- exit-channel complex of the gas-phase MoCl5 + BH3 → MoHCl4 + BH2Cl ligand exchange, spin-1/2 state: PBE0-D3(BJ)//ωB97X-D3(BJ) (ωB97X-V for some structures) (remark: not checked against measurements) enthalpy relative to the separated reactants at 298 K -103.4 kJ mol⁻¹
- ferroelectric NbLiO3 [R3c], P replacing Nb: HSE06 (remark: this charge state isn't settled) shortest P–O separation, defect charge -2 1.62 Å, off-center distance of the P dopant, charge state -2 0.41 Å
- ionizing collision of an electron with a free GeF(OH) molecule producing Ge(OH) + F⁺ + 2e: ωB97M-V//ωB97X-D3(BJ) (remark: not checked against measurements) thermodynamic threshold (T = 0 K) 23.10 eV
- alpha-Al2O3 [R-3c], P on O's site, net spin 0 μB at charge +3 and 1 μB at charge +2, in a metastable form at charge +3: HSE06 (remark: it has rearranged away from the named sites; one charge is never the lowest (negative U)) total mass-weighted distortion ΔQ (+3/+2) 3.48 amu^½ Å, maximum atomic displacement between charge states +3 and +2 0.46 Å
- the first intermediate in the aqueous cleavage of the Si-O bond of Si(OSiH3)(CH3)2-OSiH3 (a cluster model of a low-k organosilicate) by water, 3 further explicit waters, in pure water, associative path; at this point: adduct: ωB97M-V/SMD//B3LYP-D4 Wiberg index of the scissile Si–O bond to the leaving group 0.50, IAO atomic charge at the Si centre 1.67 e, intrinsic atomic orbital (IAO) charge of the departing oxygen -1.01 e
- ferroelectric LiTaO3 [R3c], Cu on Li's site: HSE06 (remark: the carriers may be the host's own; a charge may not be stable; this method missed its lab check) q_max (stable charge states) 4 e
- hydroxylated hexagonal La2O3(0001), with 10.0 OH per nm², reaction O-H* + O-HfCl3* → (O)2HfCl2* + HCl (later ligand exchange; following O-H* + HfCl4 → O-HfCl3* + HCl; the grafted Hf is bonded to one O and two OH of the surface), 1.20 nm² cell: r2SCAN+rVV10 ZPE contribution to the reaction energy, taken to the separated products -0.17 eV
- ion-pair production in the gas phase (e + SiH2(CO) → CO⁺ + SiH2⁻ + e): r2SCAN-D4//ωB97X-D3(BJ) (remark: not checked against measurements) thermodynamic threshold (T = 0 K) 13.96 eV
- polar orthorhombic Hf0.5Zr0.5O2 (space group Pca2_1) with 6.25% of the cations replaced by Gd and 3.12% of the anions replaced by F, stress-free, one Hf15Zr15Gd2O62F2 SQS, monodomain, 1 = long axis, 3 = polarization direction with fluorite as the nonpolar reference: r2SCAN+rVV10 electronic (clamped-ion) part of the piezoelectric coefficient e33 0.60 C/m2, e33 − e33^(0), with e33^(0) the clamped-ion term -2.12 C/m2, clamped-ion C33 425 GPa
- gaseous PdOCl⁺, triplet, cation of: chlorooxopalladium: PBE0-D3(BJ)//ωB97X-D3(BJ) (remark: the singlet is spin-contaminated, so the true gap may differ much) singlet–triplet electronic energy gap (E_S − E_T) 0.22 eV
- amorphous InGaZnO4 of low density (4.75 g/cm³), O atom (bonded to 1 In, 1 Ga and 1 Zn; 3.49 Å from the defect) at an O vacancy (charge +2; the missing O was bonded to 1 In, 1 Ga and 1 Zn; nearest metals Zn at 1.9 Å, In at 2.2 Å, Ga at 2.5 Å, Ga at 3.2 Å and Ga at 3.3 Å): r2SCAN (remark: such values missed their lab check; a learned potential made the glass) ¹⁷O quadrupolar coupling constant C_Q 4.54 MHz, quadrupole asymmetry parameter η 0.35
- Ti2CN [I41/amd], vacancy-mediated migration of Cu, ordered alloy, substitutional on the Ti site, paired with a Ti vacancy: PBEsol on r2SCAN geometries (remark: not checked against measurements) solute–vacancy binding energy (positive = attractive) -0.06 eV
- Cu(111) (clean surface), HfCl4 adsorbed on a full inhibitor layer of pyridine (bound by pyridine → C5H4N* + ½ H2; 4.7 per nm²), less one molecule per cell,, slab cell with a surface area of 1.48 nm²: transition-state theory on r2SCAN+rVV10 (remark: not checked against measurements; it binds more strongly between the inhibitors; rates may be too high at low temperature; with estimated vibrations) E_a(molecular desorption, 250 °C) in the Arrhenius rate law 0.62 eV, log10(A_des / s⁻¹) for molecular desorption at 250 °C 16.0, log10 of the molecular desorption rate constant in s⁻¹ at 150 °C 8.6, log10 of the molecular desorption rate constant in s⁻¹ at 250 °C 10.0, log10 of the molecular desorption rate constant in s⁻¹ at 350 °C 10.9
- Ga2O3 with an amorphous structure, O atom (bonded to 3 Ga; 2.56 Å from the defect) at an O vacancy holding two H (charge +2; as one H on metal and a hydroxyl; the missing O was bonded to 3 Ga; nearest metals Ga at 1.8 Å, Ga at 1.9 Å, Ga at 2.2 Å, Ga at 2.8 Å and Ga at 2.9 Å): r2SCAN (remark: such values missed their lab check; a learned potential made the glass) ¹⁷O quadrupolar coupling constant C_Q 4.64 MHz, quadrupole asymmetry parameter η 0.39
- Hacac* on Mo(111), Hacac: acetylacetone (enol): rev-vdW-DF2 zero-point energy change on adsorption (ΔZPE) -0.07 eV, Bader charge on the adsorbate (net) -1.33 e, ΔΦ upon adsorption (1 adsorbate per 1.2 nm²) -0.32 eV, maximum harmonic vibrational wavenumber of the adsorbate 3003 cm^-1
- Ti(CH3CH(CH3)OH)(CH3CH(CH3)O)3(NH) adsorbed on N/Ti-terminated TiN(100): rev-vdW-DF2 (remark: this method missed its lab check) ΔE_f (vs. Ti(s), CH4(g), H2O(g), NH3(g), H2(g)) 0.95 eV